Calculated properties

With r2SCAN+rVV10, we obtain for a Li dopant on a Nb site (LiNb) in Nb3 Te1 [Pm-3n, No. 223] (substitution level 1/24) a density of states within about 0.4 eV of the Fermi level of 0.521 states/eV per atom.
With DFT-r2SCAN, we obtain for Ge4 Si3 Sn5 [Cm, No. 8] a lattice constant a of 15.76 Å, a lattice constant b of 4.210 Å and a lattice constant c of 10.13 Å.